We ran HISS on Re on Hf's site in monoclinic HfO2 [P21/c] (net spin 1 μB at charge -4 and 0 μB at charge -5) (remark: an unsure charge correction) and found that its ΔQ (-4/-5) is 2.36 amu^½ Å and its maximum ionic displacement between the -4 and -5 charge states is 0.13 Å. When Tc on Ga's site in wurtzite GaN [P63mc] (net spin 2 μB at charge +2 and 1 μB at charge +1) is calculated with DD-r²SCAN, the ΔQ (+2/+1) is 1.37 amu^½ Å and the maximum ionic displacement between the +2 and +1 charge states is 0.08 Å. When C in an interstitial position (C_i) in β-silicon nitride (spin state with total moment 1 μB for defect charge -1 and 0 μB for defect charge -2, metastable form of the defect at charge -1) is calculated with HSE06, the ΔQ (-1/-2) is 2.94 amu^½ Å and the maximum ionic displacement between the -1 and -2 charge states is 0.51 Å. When a Cl substitutional on C (ClC) in 4H-silicon carbide (C(h) site, total magnetization 1 μ_B (q = +2) and 0 μ_B (q = +1)) is calculated with HSE06 (remark: the spin is unsure), the ΔQ (+2/+1) is 0.91 amu^½ Å and the maximum ionic displacement between the +2 and +1 charge states is 0.12 Å. When interstitial Au in alpha-Al2O3 [R-3c] (net spin 0 μB at charge +5 and 1 μB at charge +4) is calculated with HISS (remark: the same atoms are lower as another defect; one charge is never the lowest (negative U); an unsure charge correction), the ΔQ (+5/+4) is 1.59 amu^½ Å and the maximum ionic displacement between the +5 and +4 charge states is 0.19 Å. We ran HISS on Ge in an interstitial position (Ge_i) in diamond cubic silicon [Fd-3m, No. 227] (spin state with total moment 1 μB for defect charge +1 and 0 μB for defect charge 0, metastable form of the defect at charge 0) (remark: one charge is never the lowest (negative U)) and found that its ΔQ (+1/0) is 6.65 amu^½ Å and its maximum ionic displacement between the +1 and 0 charge states is 0.75 Å. When substitutional N (NGe) in alpha-germanium (N↑ − N↓ equivalent to 0 μB at q = +1 and 1 μB at q = 0) is calculated with DD-r²SCAN, the ΔQ (+1/0) is 0.82 amu^½ Å and the maximum ionic displacement between the +1 and 0 charge states is 0.02 Å. We ran HSE06 on an Au substitutional on Si (AuSi) in alpha-quartz silica (N↑ − N↓ equivalent to 1 μB at q = 0 and 0 μB at q = -1) and found that its ΔQ (0/-1) is 2.58 amu^½ Å and its maximum ionic displacement between the 0 and -1 charge states is 0.18 Å.